{"formula": "Cs2U2S5", "sg": "Cmce", "xc": "r²SCAN+rVV10 shifted to the HSE06 gap", "calculated offset of the absorption onset above the band gap [eV]": 0.13, "threshold energy for direct absorption of 10 per micrometer [eV]": 2.16, "α_dir(589 nm) [per μm]": 0.71, "photovoltaic efficiency limit of a 0.5 μm film from direct optical transitions [%]": 19.1}
{"formula": "Ba-Ir-Zn compound BaIr2Zn", "sg": "R3m, rhombohedral", "xc": "DFT (r2SCAN)", "colour parameter L*": 73, "color coordinate a*": 0.00, "CIE 1976 b* coordinate": 1, "CIELAB chroma C*": 1}
{"formula": "lanthanum rhodium antimonide LaRhSb", "sg": "I4_1md, tetragonal", "xc": "r²SCAN+rVV10", "d_NN(Rh–Sb) [Å]": 2.59, "d_NN(La–Rh) [Å]": 3.21}
{"formula": "La-Pd-Al compound La3Pd6Al2", "sg": "Im-3m, cubic", "xc": "DFT (r2SCAN)", "intraband plasma frequency [eV]": 2.16, "square root of the mean-square Fermi velocity [×10⁵ m/s]": 3.13, "ρ·λ [×10⁻¹⁶ Ω m²]": 36.0, "transport spin polarisation [%]": 43}